Calculated properties

LC-ωPBE-D3(BJ)/SMD//B3LYP-D4 gives the aqueous cleavage of the Si-O bond of Si(CH3)2(OH)-OH (a cluster model of a low-k organosilicate) by water (3 further explicit waters, in pure water, associative path) (remark: this method missed its lab check) a ΔG‡ at 25 °C (maximum rise in G from the reactants or any prior minimum) of 137.9 kJ mol⁻¹ and a base-10 logarithm of the per-bond Eyring rate (s⁻¹) in neat water at 25 °C of -11.4.

r²SCAN-D4/SMD//B3LYP-D4 gives SiH₂(GeH₃)–OH + H₃O⁺(aq) (Si–O acid hydrolysis, SiGe cluster model) (associative attack at 1 molar etchant, with 3 more water molecules included explicitly) (remark: this method missed its lab check; probably too high, as the hydronium must stay beside the bond) a ΔG‡ at 25 °C (maximum rise in G from the reactants or any prior minimum) of 50.0 kJ mol⁻¹ and a per-bond log10 TST rate (rate in s⁻¹) for 1 M etchant at T = 25 °C of 4.0.

PBE0-D3(BJ)/SMD//B3LYP-D4 gives the aqueous cleavage of the Ge-Si bond of GeH(SiH3)2-SiH3 (a cluster model of SiGe) by F⁻ with NH4⁺ (3 further explicit waters, etchant at 1 mol/L, its parts already together, direct path with no adduct) (remark: this method missed its lab check; ωB97M-V's barriers for Ge and SiGe are far above those from measured etch rates) a ΔG‡ at 25 °C (maximum rise in G from the reactants or any prior minimum) of 182.7 kJ mol⁻¹ and a log10 of the Eyring rate constant per bond (s⁻¹) at 25 °C and 1 M preassociated etchant of -19.2.

ωB97M-V/SMD//B3LYP-D4 predicts that HCl-mediated Al–As bond scission in the AlAs model cluster Al(OH)₂(H₂O)-AsH₂ in water (microsolvated by 3 additional waters, etchant at 1 mol L⁻¹ with its components already associated, alternative to the lowest-energy path found, new group first adds to the metal) (remark: this method missed its lab check; the metal has fewer neighbors than in many solids, so may react far more easily than its film; the metal may hold too few waters; ωB97M-V's barriers on metals are below measured ones) has a ΔG‡ at 25 °C (maximum rise in G from the reactants or any prior minimum) of 52.9 kJ mol⁻¹.

r²SCAN-D4/SMD//B3LYP-D4 gives Mo-O bond breaking by HF₂⁻(aq) in MoO₃ modeled as a MoO₂(OH)-OMoO₂OH cluster (6 added explicit waters, c(etchant) = 1 mol/L, via initial addition of the new group to the metal) (remark: this method missed its lab check; the metal has fewer neighbors than in many solids, so may react far more easily than its film; the metal may hold too few waters; ωB97M-V's barriers on metals are below measured ones; forms with a further bridge, which can be much lower, were left out) a ΔG‡ at 25 °C (maximum rise in G from the reactants or any prior minimum) of 36.4 kJ mol⁻¹ and a per-bond log10 TST rate (rate in s⁻¹) for 1 M etchant at T = 25 °C of 6.4.

PBE0-D3(BJ)/SMD//B3LYP-D4 gives Cl⁻ attack on a MoO₂(OH)-OMoO₂OH cluster representing MoO₃ with Mo–O bond rupture in aqueous medium (3 additional explicit water molecules, 1 M etchant, alternative to the lowest pathway found, incoming group binds to the metal first) (remark: this method missed its lab check; the metal has fewer neighbors than in many solids, so may react far more easily than its film; the metal may hold too few waters; ωB97M-V's barriers on metals are below measured ones; forms with a further bridge, which can be much lower, were left out) a ΔG‡ at 25 °C (maximum rise in G from the reactants or any prior minimum) of 36.5 kJ mol⁻¹.

ωB97M-V/SMD//B3LYP-D4 predicts that the aqueous cleavage of the Si-Si bond of SiH(OSiH3)(SiH3)-SiH3 (a cluster model of silicon's native oxide) by acid hydrolysis with H3O⁺ (associative alternative to the lowest reaction path identified, at 1 M etchant with 3 more explicit waters) (remark: this method missed its lab check; probably too high, as the hydronium must stay beside the bond) has a ΔG‡ at 25 °C (maximum rise in G from the reactants or any prior minimum) of 171.3 kJ mol⁻¹.

PBE0-D3(BJ)/SMD//B3LYP-D4 predicts that the aqueous cleavage of the Si-O bond of Si(OSi(OH)3)F2-OSi(OH)3 (a cluster model of SiO2) by water (helped by H3PO4) (associative attack at 1 molar etchant, with 3 more water molecules included explicitly) (remark: this method missed its lab check) has a ΔG‡ at 25 °C (maximum rise in G from the reactants or any prior minimum) of 56.1 kJ mol⁻¹ and a per-bond log10 TST rate (rate in s⁻¹) for 1 M etchant at T = 25 °C of 3.0.

LC-ωPBE-D3(BJ)/SMD//B3LYP-D4 gives Si–O bond cleavage in Si(OH)₃-OH by F⁻ in aqueous solution (associative attack at 1 molar etchant, with 6 more water molecules included explicitly) (remark: this method missed its lab check) a ΔG‡ at 25 °C (maximum rise in G from the reactants or any prior minimum) of 69.9 kJ mol⁻¹ and a per-bond log10 TST rate (rate in s⁻¹) for 1 M etchant at T = 25 °C of 0.6.

r²SCAN-D4/SMD//B3LYP-D4 gives the aqueous cleavage of the Si-O bond of Si-OH at a corner of the cage Si4O6, whose other corners bear H (a cluster model of SiO2) by F⁻ (3 further explicit waters, etchant at 1 mol/L, an alternative to the lowest path found, associative path) (remark: this method missed its lab check) a ΔG‡ at 25 °C (maximum rise in G from the reactants or any prior minimum) of 109.2 kJ mol⁻¹.

PBE0-D3(BJ)/SMD//B3LYP-D4 gives the aqueous cleavage of the Si-H bond of Si(OSiH3)(SiH3)2-H (a cluster model of silicon's native oxide) by OH⁻ with N(CH3)4⁺ (3 further explicit waters, etchant at 1 mol/L, its parts already together, associative path) (remark: this method missed its lab check; rough, as its top isn't a saddle) a ΔG‡ at 25 °C (maximum rise in G from the reactants or any prior minimum) of 35.8 kJ mol⁻¹ and a log10 of the Eyring rate constant per bond (s⁻¹) at 25 °C and 1 M preassociated etchant of 6.5.

ωB97M-V/C-PCM//B3LYP-D4 gives the aqueous cleavage of the Si-O bond of Si(OH)3-OB(OH)3⁻ (a cluster model of borosilicate glass) by HO2⁻ (keeping its O-O bond) (associative attack at 1 molar etchant, with 3 more water molecules included explicitly) (remark: this method missed its lab check; continuum solvation is poor at so high a charge) a ΔG‡ at 25 °C (maximum rise in G from the reactants or any prior minimum) of 60.5 kJ mol⁻¹ and a per-bond log10 TST rate (rate in s⁻¹) for 1 M etchant at T = 25 °C of 2.2.

DLPNO-CCSD(T)/CBS//B3LYP-D4 plus ωB97M-V/SMD solvation predicts that Si-O bond breaking by HF₂⁻(aq) in SiO₂ modeled as a Si(OH)₂F-OSiH₃ cluster (microsolvated with 1 extra H2O, 1 mol·L⁻¹ etchant, associative (via adduct)) (remark: this method missed its lab check; with so few waters the barrier may be far off) has a ΔG‡ at 25 °C (maximum rise in G from the reactants or any prior minimum) of 34.0 kJ mol⁻¹ and a per-bond log10 TST rate (rate in s⁻¹) for 1 M etchant at T = 25 °C of 6.8.

ωB97M-V/C-PCM//B3LYP-D4 gives the SiH₂(SiH₃)-SiH₃ + HO₂⁻ reaction in water (Si–Si bond oxidation, silicon cluster model) (multistep oxidation in 1 M etchant with 2 extra explicit solvent waters) (remark: this method missed its lab check) a ΔG‡ at 25 °C (maximum rise in G from the reactants or any prior minimum) of 46.5 kJ mol⁻¹ and a per-bond log10 TST rate (rate in s⁻¹) for 1 M etchant at T = 25 °C of 4.6.

ωB97M-V/C-PCM//B3LYP-D4 predicts that HF-mediated Sc–O bond scission in the Sc₂O₃ model cluster Sc(OH)F(H₂O)-OSc(OH)₂(H₂O) in water (3 added explicit waters, c(etchant) = 1 mol/L, via initial addition of the new group to the metal) (remark: this method missed its lab check; the metal has fewer neighbors than in many solids, so may react far more easily than its film; the metal may hold too few waters; ωB97M-V's barriers on metals are below measured ones; forms with a further bridge, which can be much lower, were left out) has a ΔG‡ at 25 °C (maximum rise in G from the reactants or any prior minimum) of 53.4 kJ mol⁻¹ and a per-bond log10 TST rate (rate in s⁻¹) for 1 M etchant at T = 25 °C of 3.4.

ωB97M-V/C-PCM//B3LYP-D4 gives the aqueous cleavage of the Ga-O bond of Ga(OH)2(H2O)-OIn(OH)2(H2O) (a cluster model of an oxide of In, Ga, Zn or Sn, such as IGZO or ITO) by H2O2 (keeping its O-O bond) (3 further explicit waters, etchant at 1 mol/L, a path on which the metal first binds the new group) (remark: this method missed its lab check; the metal has fewer neighbors than in many solids, so may react far more easily than its film; the metal may hold too few waters; ωB97M-V's barriers on metals are below measured ones; forms with a further bridge, which can be much lower, were left out) a ΔG‡ at 25 °C (maximum rise in G from the reactants or any prior minimum) of 48.8 kJ mol⁻¹ and a per-bond log10 TST rate (rate in s⁻¹) for 1 M etchant at T = 25 °C of 4.2.

ωB97M-V/SMD//B3LYP-D4 predicts that water-induced Ge–Si bond scission in aqueous GeH₂(SiH₃)-SiH₃ (a molecular model of SiGe) (neat H₂O, direct path not via an adduct, 4 added explicit H₂O) (remark: this method missed its lab check; a structure keeps a stray imaginary mode; ωB97M-V's barriers for Ge and SiGe are far above those from measured etch rates) has a ΔG‡ at 25 °C (maximum rise in G from the reactants or any prior minimum) of 196.8 kJ mol⁻¹ and a base-10 logarithm of the per-bond Eyring rate (s⁻¹) in neat water at 25 °C of -21.7.

PBE0-D3(BJ)/SMD//B3LYP-D4 predicts that the oxidation by aqueous H₂SO₅ of the Si-Si bond at a (100)-like SiH(OH)-Si edge site of the H-terminated Si10 cage model of silicon (3 further explicit waters, etchant at 1 mol/L, its parts already together, a second alternative to the lowest path found, multistep oxidation) (remark: this method missed its lab check) has a ΔG‡ at 25 °C (maximum rise in G from the reactants or any prior minimum) of 100.5 kJ mol⁻¹.

r²SCAN-D4/SMD//B3LYP-D4 predicts that the aqueous cleavage of the Si-B bond of SiF3-BH3⁻ (a cluster model of boron-doped silicon) by OH⁻ (3 further explicit waters, etchant at 1 mol/L, associative path) (remark: this method missed its lab check; continuum solvation is poor at so high a charge) has a ΔG‡ at 25 °C (maximum rise in G from the reactants or any prior minimum) of 91.1 kJ mol⁻¹ and a per-bond log10 TST rate (rate in s⁻¹) for 1 M etchant at T = 25 °C of -3.2.

ωB97M-V/SMD//B3LYP-D4 predicts that aqueous H₃PO₄ attack breaking the Si-O bond at Si(CH₃)₂-O in the low-κ organosilicate ring model Si(CH₃)₂O(SiH₂O) (associative alternative to the lowest reaction path identified, at 1 M etchant with 3 more explicit waters) (remark: this method missed its lab check) has a ΔG‡ at 25 °C (maximum rise in G from the reactants or any prior minimum) of 57.4 kJ mol⁻¹.

ωB97M-V/SMD//B3LYP-D4 predicts that Si(OSiH₃)₂(OH)–OH + H₃O⁺(aq) (Si–O acid hydrolysis, SiO₂ cluster model) (associative attack at 1 molar etchant, with 3 more water molecules included explicitly) (remark: this method missed its lab check; probably too high, as the hydronium must stay beside the bond) has a ΔG‡ at 25 °C (maximum rise in G from the reactants or any prior minimum) of 71.9 kJ mol⁻¹, a per-bond log10 TST rate (rate in s⁻¹) for 1 M etchant at T = 25 °C of 0.2 and a per-bond log_10(k_TST/L mol⁻¹ s⁻¹) at 25 °C in the dilute limit of 0.2.

r²SCAN-D4/SMD//B3LYP-D4 predicts that the Si-Cl cleavage reaction between the HF₂⁻ anion and halogen-etched silicon in aqueous media (cluster model: Si(SiH₃)₃-Cl) (associative attack at 1 molar etchant, with 3 more water molecules included explicitly) (remark: this method missed its lab check) has a ΔG‡ at 25 °C (maximum rise in G from the reactants or any prior minimum) of 26.1 kJ mol⁻¹ and a per-bond log10 TST rate (rate in s⁻¹) for 1 M etchant at T = 25 °C of 8.2.

PBE0-D3(BJ)/SMD//B3LYP-D4 gives HCl-mediated Ge–O bond scission in the GeO₂ model cluster Ge(OGeH₃)₂(OH)-OGeH₃ in water (3 more waters included explicitly, 1 mol dm⁻³ etchant with its components already associated, proceeds associatively) (remark: this method missed its lab check) a ΔG‡ at 25 °C (maximum rise in G from the reactants or any prior minimum) of 30.1 kJ mol⁻¹ and a log10 of the Eyring rate constant per bond (s⁻¹) at 25 °C and 1 M preassociated etchant of 7.5.

PBE0-D3(BJ)/SMD//B3LYP-D4 predicts that the aqueous cleavage of the Si-H bond of SiH3-H by water (helped by H3PO4) (3 further explicit waters, etchant at 1 mol/L, direct path with no adduct) (remark: this method missed its lab check) has a ΔG‡ at 25 °C (maximum rise in G from the reactants or any prior minimum) of 116.7 kJ mol⁻¹ and a per-bond log10 TST rate (rate in s⁻¹) for 1 M etchant at T = 25 °C of -7.7.

r²SCAN-D4/SMD//B3LYP-D4 gives Sn-O bond breaking by H₂O₂(aq), without O-O scission, in SnO₂ modeled as a Sn(OH)₃-OSn(OH)₃ cluster (3 added explicit waters, c(etchant) = 1 mol/L, via initial addition of the new group to the metal) (remark: this method missed its lab check; the metal has fewer neighbors than in many solids, so may react far more easily than its film; the metal may hold too few waters; ωB97M-V's barriers on metals are below measured ones; forms with a further bridge, which can be much lower, were left out) a ΔG‡ at 25 °C (maximum rise in G from the reactants or any prior minimum) of 39.8 kJ mol⁻¹ and a per-bond log10 TST rate (rate in s⁻¹) for 1 M etchant at T = 25 °C of 5.8.

ωB97M-V/C-PCM//B3LYP-D4 predicts that the aqueous cleavage of the Si-O bond of Si(NH2)3-OSiH3 (a cluster model of silicon oxynitride) by HO2⁻ (keeping its O-O bond) (associative alternative to the lowest reaction path identified, at 1 M etchant with 3 more explicit waters) (remark: this method missed its lab check) has a ΔG‡ at 25 °C (maximum rise in G from the reactants or any prior minimum) of 59.9 kJ mol⁻¹.

PBE0-D3(BJ)/SMD//B3LYP-D4 predicts that HF-mediated Al–N bond scission in the AlN model cluster AlF₂(H₂O)-NHAl(OH)₂(H₂O) in water (3 added explicit waters, c(etchant) = 1 mol/L, via initial addition of the new group to the metal) (remark: this method missed its lab check; the metal has fewer neighbors than in many solids, so may react far more easily than its film; the metal may hold too few waters; ωB97M-V's barriers on metals are below measured ones; forms with a further bridge, which can be much lower, were left out) has a ΔG‡ at 25 °C (maximum rise in G from the reactants or any prior minimum) of 39.2 kJ mol⁻¹ and a per-bond log10 TST rate (rate in s⁻¹) for 1 M etchant at T = 25 °C of 5.9.

PBE0-D3(BJ)/SMD//B3LYP-D4 predicts that aqueous Si–O scission in a Si(OSiH₃)₃-OH cluster used to model SiO₂ (H2O as the attacking species, ethylenediamine as the promoter) (associative alternative to the lowest reaction path identified, at 1 M etchant with 3 more explicit waters) (remark: this method missed its lab check) has a ΔG‡ at 25 °C (maximum rise in G from the reactants or any prior minimum) of 64.4 kJ mol⁻¹.

PBE0-D3(BJ)/SMD//B3LYP-D4 predicts that the aqueous cleavage of the Si-O bond of Si(CH3)2-O in the ring Si(CH3)2O(SiH2O) (a cluster model of a low-k organosilicate) by water (associative mechanism, in pure water, 3 extra water molecules treated explicitly) (remark: this method missed its lab check) has a ΔG‡ at 25 °C (maximum rise in G from the reactants or any prior minimum) of 53.3 kJ mol⁻¹ and a base-10 logarithm of the per-bond Eyring rate (s⁻¹) in neat water at 25 °C of 3.5.

ωB97M-V/SMD//B3LYP-D4 gives H₃O⁺-assisted In–As bond oxidation by H₂O₂ in aqueous solution for the In(OH)₂(H₂O)-AsH₂ cluster model of InAs (3 further explicit waters, etchant at 1 mol/L, its parts already together, a second alternative to the lowest path found, multistep oxidation) (remark: this method missed its lab check; probably too high, as this functional overestimates saddles with a long O-O bond; the metal has fewer neighbors than in many solids, so may react far more easily than its film; the metal may hold too few waters; ωB97M-V's barriers on metals are below measured ones) a ΔG‡ at 25 °C (maximum rise in G from the reactants or any prior minimum) of 119.0 kJ mol⁻¹.

LC-ωPBE-D3(BJ)/SMD//B3LYP-D4 gives the aqueous oxidation of the Si-Si bond of SiH(SiH3)2-SiH3 (a cluster model of silicon) by HO2⁻ (6 further explicit waters, etchant at 1 mol/L, multistep oxidation) (remark: this method missed its lab check) a ΔG‡ at 25 °C (maximum rise in G from the reactants or any prior minimum) of 94.8 kJ mol⁻¹ and a per-bond log10 TST rate (rate in s⁻¹) for 1 M etchant at T = 25 °C of -3.8.

ωB97M-V/SMD//B3LYP-D4 gives the aqueous cleavage of the Mo-N bond of MoO2(OH)-NHMoO2OH (a cluster model of the oxidised surface of a nitride of Mo) by HF with H3O⁺ (3 further explicit waters, etchant at 1 mol/L, its parts already together, a path on which the metal first binds the new group) (remark: this method missed its lab check; the metal has fewer neighbors than in many solids, so may react far more easily than its film; the metal may hold too few waters; ωB97M-V's barriers on metals are below measured ones; forms with a further bridge, which can be much lower, were left out) a ΔG‡ at 25 °C (maximum rise in G from the reactants or any prior minimum) of 35.6 kJ mol⁻¹ and a log10 of the Eyring rate constant per bond (s⁻¹) at 25 °C and 1 M preassociated etchant of 6.6.